r²SCAN predicts that an In atom (neighbours O at 2.09, 2.14, 2.20, 2.24, 2.27 and 2.58 Å; nearest metal Ga at 3.14 Å; 4.97 Å from the defect) at an O vacancy holding one H (charge 0; as H on metal; the missing O was bonded to 1 In, 1 Ga and 1 Zn; nearest metals Ga at 2.0 Å, In at 2.0 Å, Zn at 2.1 Å, Zn at 2.8 Å and Ga at 3.0 Å) in amorphous InGaZnO4 (cooled at 3 K/ps) (remark: a learned potential made the glass; it may ionize in a larger cell; this form is never the stable one in HSE06) has a net s spin on the atom (in its PAW sphere) of 0.005 electrons, a net p spin on the atom (in its PAW sphere) of 0.000 electrons and a net d spin on the atom (in its PAW sphere) of 0.000 electrons. LAK on r²SCAN geometries gives an O atom (neighbours Zn at 1.95 Å (which has 4 O), Zn at 2.00 Å (4 O), In at 2.20 Å (4 O), In at 2.23 Å (6 O); 3.61 Å from the defect) at an O vacancy (charge +1; the missing O was bonded to 2 In and 2 Zn; nearest metals In at 1.8 Å, Zn at 2.0 Å, In at 2.6 Å, Zn at 3.0 Å and Zn at 3.0 Å) in amorphous oxide of In and Zn in the atomic ratio 1:2 (remark: a learned potential made the glass; this form is never the stable one in HSE06) a net s spin on the atom (in its PAW sphere) of 0.004 electrons and a net p spin on the atom (in its PAW sphere) of 0.071 electrons. HSE06 on r²SCAN geometries predicts that an O atom (neighbours Zn at 2.00 Å (which has 5 O), In at 2.21 Å (6 O), In at 2.24 Å (6 O), Zn at 2.36 Å (6 O); 2.41 Å from the defect) at interstitial H (charge 0; as H on metal; nearest metals Zn at 1.7 Å, In at 2.1 Å, In at 2.4 Å, In at 3.0 Å and In at 3.3 Å) in amorphous In-Zn oxide (In:Zn = 1:1) (remark: a learned potential made the glass; the structure isn't a minimum in HSE06; this form is never the stable one in HSE06) has a net s spin on the atom (in its PAW sphere) of 0.005 electrons and a net p spin on the atom (in its PAW sphere) of 0.151 electrons. HSE06 on r²SCAN geometries predicts that a Zn atom (neighbours O at 1.94, 1.98, 2.09 and 2.44 Å; nearest metal In at 2.95 Å; 2.01 Å from the defect) at an O vacancy (charge +1; the missing O was bonded to 1 In, 1 Ga and 1 Zn; nearest metals Ga at 1.7 Å, Zn at 2.0 Å, In at 2.5 Å, Ga at 3.1 Å and In at 3.4 Å) in amorphous multicomponent oxide with In, Ga and Zn cations in a mole ratio of 1:3:2 (remark: a learned potential made the glass; this form is never the stable one in HSE06) has a net s spin on the atom (in its PAW sphere) of 0.027 electrons, a net p spin on the atom (in its PAW sphere) of 0.037 electrons and a net d spin on the atom (in its PAW sphere) of 0.010 electrons. LAK on r²SCAN geometries predicts that a Ga atom (neighbours O at 1.81, 1.81, 1.85 and 1.91 Å; nearest metal Ga at 2.96 Å; 4.61 Å from the defect) at an O vacancy (charge +1; the missing O was bonded to 1 Ga and 2 Zn; nearest metals Ga at 1.6 Å, Zn at 1.6 Å, Zn at 2.5 Å, Ga at 3.3 Å and Ga at 3.3 Å) in amorphous Ga-Zn oxide (Ga:Zn = 1:1) (remark: a learned potential made the glass; this form is never the stable one in HSE06) has a net s spin on the atom (in its PAW sphere) of 0.003 electrons, a net p spin on the atom (in its PAW sphere) of 0.005 electrons and a net d spin on the atom (in its PAW sphere) of 0.002 electrons. r²SCAN predicts that an In atom (neighbours O at 2.03, 2.03, 2.07 and 2.29 Å; nearest metal Ga at 3.23 Å; 2.6 Å from the defect) at an O vacancy (charge +1; the missing O was bonded to 2 In and 1 Ga; nearest metals Ga at 1.9 Å, In at 2.2 Å, In at 2.6 Å, In at 3.5 Å and In at 3.7 Å) in amorphous multicomponent oxide with In, Ga and Zn cations in a mole ratio of 3:1:1 (remark: a learned potential made the glass; it may ionize in a larger cell; this form is never the stable one in HSE06) has a net s spin on the atom (in its PAW sphere) of 0.007 electrons, a net p spin on the atom (in its PAW sphere) of 0.001 electrons and a net d spin on the atom (in its PAW sphere) of 0.000 electrons. HSE06 on r²SCAN geometries gives a Zn atom (neighbours O at 1.93, 1.97, 2.01, 2.18 and 2.37 Å; nearest metal Ga at 2.95 Å; 4.99 Å from the defect) at an O vacancy holding one H (charge 0; as H on metal; the missing O was bonded to 2 Ga and 1 Zn; nearest metals Ga at 1.9 Å, Ga at 2.0 Å, Zn at 2.3 Å, Ga at 3.2 Å and Ga at 3.3 Å) in amorphous Ga-Zn oxide (Ga:Zn = 5:1) (remark: a learned potential made the glass; it may ionize in a larger cell; this form is never the stable one in HSE06) a net s spin on the atom (in its PAW sphere) of 0.005 electrons, a net p spin on the atom (in its PAW sphere) of 0.003 electrons and a net d spin on the atom (in its PAW sphere) of 0.001 electrons. HSE06 on r²SCAN geometries predicts that an In atom (neighbours O at 2.02, 2.07, 2.10 and 2.56 Å; nearest metal Zn at 2.97 Å; 1.99 Å from the defect) with the most spin in its sphere at an O vacancy (charge +1; the missing O was bonded to 3 In and 1 Zn; nearest metals Zn at 1.9 Å, In at 2.0 Å, In at 2.4 Å, In at 2.7 Å and Zn at 3.5 Å) in amorphous multicomponent oxide with In, Ga and Zn cations in a mole ratio of 2:1:1 (remark: a learned potential made the glass; this form is never the stable one in HSE06) has a net s spin on the atom (in its PAW sphere) of 0.083 electrons, a net p spin on the atom (in its PAW sphere) of 0.079 electrons and a net d spin on the atom (in its PAW sphere) of 0.008 electrons. LAK on r²SCAN geometries predicts that an In atom (neighbours O at 2.11, 2.15, 2.16, 2.17 and 2.20 Å; nearest metal Ga at 3.22 Å; 6.38 Å from the defect) at an O vacancy holding one H (charge 0; as H on metal; the missing O was bonded to 2 In, 1 Ga and 1 Zn; nearest metals Zn at 2.0 Å, In at 2.3 Å, In at 2.3 Å, Ga at 2.3 Å and Ga at 3.3 Å) in amorphous In-Ga-Zn oxide (In:Ga:Zn = 4:1:1) (remark: a learned potential made the glass; it may ionize in a larger cell; this form is never the stable one in HSE06) has a net s spin on the atom (in its PAW sphere) of 0.004 electrons, a net p spin on the atom (in its PAW sphere) of 0.002 electrons and a net d spin on the atom (in its PAW sphere) of 0.001 electrons. LAK on r²SCAN geometries predicts that a Ga atom (neighbours O at 1.88, 1.91, 1.97 and 1.98 Å; H at 1.61 Å; nearest metal Ga at 2.83 Å; 1.61 Å from the defect) at an O vacancy holding one H (charge 0; as H on metal; the missing O was bonded to 3 Ga; nearest metals Ga at 1.7 Å, Ga at 1.8 Å, Ga at 2.1 Å, Ga at 3.4 Å and Ga at 3.4 Å) in amorphous Ga₂O₃ (remark: a learned potential made the glass; this form is never the stable one in HSE06) has a net s spin on the atom (in its PAW sphere) of 0.025 electrons, a net p spin on the atom (in its PAW sphere) of 0.028 electrons and a net d spin on the atom (in its PAW sphere) of 0.006 electrons. r²SCAN gives an O atom (neighbours Ga at 1.89 Å (which has 4 O), Zn at 2.06 Å (4 O), In at 2.13 Å (6 O), Zn at 2.28 Å (5 O); 2.31 Å from the defect) at interstitial H (charge 0; as H on metal; nearest metals Zn at 1.7 Å, Ga at 2.3 Å, Ga at 2.6 Å, Ga at 2.9 Å and Ga at 3.0 Å) in amorphous multicomponent oxide with In, Ga and Zn cations in a mole ratio of 1:2:1 (remark: a learned potential made the glass; this form is never the stable one in HSE06) a net s spin on the atom (in its PAW sphere) of 0.007 electrons and a net p spin on the atom (in its PAW sphere) of 0.094 electrons. HSE06 on r²SCAN geometries gives a Zn atom (neighbours O at 1.91, 1.96 and 1.99 Å; nearest metal Zn at 2.83 Å; 1.89 Å from the defect) at an O vacancy (charge +1; the missing O was bonded to 1 Ga and 2 Zn; nearest metals Ga at 1.7 Å, Zn at 1.9 Å, Zn at 2.3 Å, Zn at 3.3 Å and Zn at 3.6 Å) in amorphous oxide of Ga and Zn in the atomic ratio 1:5 (remark: a learned potential made the glass; the structure isn't a minimum in HSE06; this form is never the stable one in HSE06) a net s spin on the atom (in its PAW sphere) of 0.015 electrons, a net p spin on the atom (in its PAW sphere) of 0.024 electrons and a net d spin on the atom (in its PAW sphere) of 0.010 electrons.